[r2SCAN ΔSCF on r2SCAN+rVV10 geometries] bare amorphous InGaZnO4, surface Zn atom (bonded to 3 O, and to Br of the adsorbate; 1.5 Å below the adsorbate-free surface's top heavy atom; one of 2 alike) beside reacted HBr (split into Br (on Zn) and H (on O)), coverage 0.86 per nm² (remark: its lab check passed, but had no case like this; one small patch, and a learned potential made the glass; its calibration, in a metal, may not carry over; other products may be lower): Zn 2p3/2 core ionization energy (relative to the vacuum level of the surface with no adsorbate, calibrated using one experimental peak) = 1027.48 eV